{"compound": "TaWTi₂Si₄", "space_group": "Pmm2", "method": "DFT (PBEsol)", "formation energy [eV per atom]": -0.40}
{"compound": "LaCu₂Si₂", "space_group": "I4/mmm", "method": "WC", "density of states within about 0.2 eV of the Fermi level [states/eV per atom]": 0.283}
{"compound": "Ge₇Sn", "space_group": "P3m1", "method": "GFN1-xTB (tight binding)", "elastic constant C44 [GPa]": 23.88}
{"compound": "InGaS₂", "system": "nanosheet, +3% uniaxial strain in its plane, at right angles to a shortest lattice vector", "method": "DFT (PBEsol)", "energy relative to the unstrained cell [meV/atom]": 4.911, "uniaxial stress, positive in tension [N/m]": 1.826}
{"compound": "YV₃O₆", "space_group": "R3", "method": "DFT (PBE)", "density of states at the Fermi level [states/eV per atom]": 0.626, "spin polarisation near the Fermi level [%]": 100, "largest spin moment on one atom [μB]": 1.568}
{"compound": "GeSi₃C₆", "space_group": "Cm", "system": "-1% biaxial strain in the (001) plane", "method": "DFT (PBE)", "lattice constant a [Å]": 16.73, "lattice constant b [Å]": 2.793, "lattice constant c [Å]": 4.302, "density [g/cm³]": 3.900, "mean distance to the nearest neighbour [Å]": 1.713, "shortest distance from Ge to its first shell of neighbours [Å]": 2.178}
{"compound": "Sr₂ZrNbO₆", "space_group": "P4/mmm", "method": "DFT (PBE)", "remark": "doubtful: it includes the strain energy of another functional's geometry", "formation energy [eV per atom]": -3.01}
{"compound": "KCdSb", "space_group": "P4/nmm", "system": "+0.75% uniaxial strain along [110]", "method": "AM05", "energy relative to the unstrained cell [meV/atom]": 0.128, "uniaxial stress, positive in tension [GPa]": 0.238}